Simulation summary

| compound | system | theory | remark | switching barrier [meV per 5-atom cell] |
|---|---|---|---|---|
| monolayer Ga₂Se₃ in the α-In₂Se₃ structure | fixed-cell homogeneous polarization reversal path at a biaxial strain of -2% | HSE06 on r2SCAN+rVV10 geometries | not checked against measurements; not at this method's own saddle | 56.47 |